Simulation summary

## Nb<sub>5</sub>Co (No. 123)
r2SCAN results
volume: 16.7 Å3/atom